| Crystal | System | Method | Remark | Nd substitution energy, hexagonal Nd2O3 consumed and monoclinic ZrO2 produced [eV per Nd] |
|---|---|---|---|---|
| free-standing (001) slab of polar orthorhombic (Pca21) ZrO2 with 6 cation layers | P ∥ c, 1×2 supercell of area 53 Å², 2 OH⁻/H⁺ adsorbate pairs on the +/− polar faces, 2 Nd on Zr sites plus 1 V_O, dopants in the first cation layer at the − face | r²SCAN on r²SCAN+rVV10 geometries | not checked against measurements | -0.522 |